{"formula": "(11-20)-oriented MnSe surface", "sg": "P6₃/mmc", "case": "3.8-Å-thick slab", "xc": "HISS", "remark": "not the ground state", "net moment [μB/atom]": 2.50}
{"formula": "CrFePd₅Pt", "sg": "Amm2", "xc": "PBEsol", "net moment [μB/atom]": 0.88}
{"formula": "triclinic CuWO4", "sg": "P-1", "case": "(100) surface, 9.3 Å film", "xc": "r2SCAN", "remark": "not the ground state", "net moment [μB/atom]": 0.17}
{"formula": "Fe4Pt4Ni", "sg": "I4/mmm", "case": "(100) surface, 16.1 Å film", "xc": "BEEF-vdW", "net moment [μB/atom]": 1.52}